Calculated properties

crystal  space group  system  theory  remark  ΔH<sub>f</sub> [eV/atom]  expt.
InAl2NAsP  Pc  2 + 2 superlattice  optB88-vdW  doubtful: it includes the strain energy of another functional's geometry  -0.48  -
BaSrMg2O8  C2  1 + 1 superlattice  DFT-HSE06  -  -1.68  -
ε1-copper germanide  -  -  DFT-PBEsol  -  -0.04  -
HfMn<sub>2</sub>As<sub>2</sub>  I4/mmm  -  vdW-DF-cx  doubtful: it includes the strain energy of another functional's geometry  -0.21  -
TiMoMgC  P6<sub>3</sub>mc  -  DFT-PBEsol  -  -0.33  -
AgGa<sub>3</sub>P<sub>2</sub>Se<sub>2</sub>  P-4m2  -  PET-MAD-S 1.6 (machine-learned potential)  -  -0.52  -
BiSbTe<sub>2</sub>Se<sub>2</sub>  C2/m  periodic 2/2 multilayer  DFT-r2SCAN  -  -0.22  -
rock-salt indium arsenide  -  -  RPA@r2SCAN  -  -0.10  InAs (ZnS type, F-43m): formation enthalpy -57.7 kJ/mol (298 K)
Ta<sub>5</sub>V<sub>5</sub>Ru<sub>2</sub>  Pmma  periodic 2/2 multilayer  DFT-PBEsol  -  -0.14  -
Ni<sub>6</sub>CuAu  P2/c  periodic 2/2 multilayer  MACE-MPA-0 (machine-learned potential)  -  0.07  -
2H-chromium disulfide  -  -  RPA@PBEsol  doubtful: it includes the strain energy of another functional's geometry  -0.82  -
Hf<sub>2</sub>InN  R-3m  -  RPA@r2SCAN  -  -1.00  -
TaRhAu  I4mm  -  DFT-PBEsol  -  -0.37  -
La2Au2AlInGa4  Pmm2  2 + 2 superlattice  r2SCAN+SOC  doubtful: it includes the strain energy of another functional's geometry  -0.73  -
Au<sub>3</sub>GaTe<sub>4</sub>  I-42m  -  PET-OMat-S (machine-learned potential)  -  -0.16  -
Nb<sub>5</sub>RuSi<sub>2</sub>  P-4m2  -  DFT-PBEsol  -  -0.52  -
MoP  Pnma  -  rMS-RPBEl  doubtful: it includes the strain energy of another functional's geometry  -0.54  -
Pt6FeCr  Pmma  m/n superlattice, m = 2, n = 2  WC  doubtful: it includes the strain energy of another functional's geometry  -0.23  -
Ti<sub>2</sub>CuAl<sub>3</sub>  P-6m2  -  revTPSS  doubtful: it includes the strain energy of another functional's geometry  -0.34  -
Y<sub>6</sub>AsPTe<sub>4</sub>  P2/m  periodic 1/1 multilayer  DFT-r2SCAN  -  -1.70  -
SrInSnH  P3m1  -  r2SCAN+D3(BJ)  doubtful: it includes the strain energy of another functional's geometry  -0.51  -
HfTiAg<sub>2</sub>  P2<sub>1</sub>/m  periodic 2/2 multilayer  DFT-PBEsol  -  -0.07  -
FeRuSi<sub>4</sub>  Pmma  periodic 2/2 multilayer  SCAN  -  -0.36  -
Sc<sub>2</sub>MnFeCoAl  P2<sub>1</sub>/m  periodic 1/1 multilayer  DFT-r2SCAN  doubtful: it includes the strain energy of another functional's geometry  -0.25  -